compound, system, functional, remark, ⁷³Ge Fermi contact hyperfine interaction [MHz], b(⁷³Ge) (hyperfine tensor with A∥ = a + 2b) [MHz]
Ge, "C–vacancy pair (Vac_{Ge}–C_{Ge}), at the measured lattice, charge -3, spin 1/2, about Cs symmetry, nucleus: Ge with 4 Ge at 2.44 to 2.48 Å, 3.55 Å from the atom with the most spin", DD-PBE0 on HSE06 geometries, the isotropic part lacks core polarization, -9.34, -2.20